Calculated properties

compound & space group & method & unit cell dimension a [angstrom] & unit cell dimension c [angstrom] \\
\hline
Ta$_3$AlB$_8$ & No. 191 & r2SCAN meta-GGA & 3.047 & 13.43 \\